Simulation summary

LiH3N3C3Se3Cl (R3m)
functional: HSE06
computed min. direct gap: 2.469 eV
direction-averaged hole mass m_h (harmonic mean): 1.093 m₀

Ge4Se3Te, isolated sheet
functional: HSEsol
computed min. direct gap: 1.112 eV
direction-averaged hole mass m_h (harmonic mean): 0.099 m₀

C4H16Cl6N2Pt (Immm)
functional: r2SCANh
computed min. direct gap: 3.416 eV

orthorhombic CuHg2AlTe4 (Pmn21)
functional: evGW@r2SCAN
computed min. direct gap: 0.618 eV
median ħω of optical transitions: 3.691 eV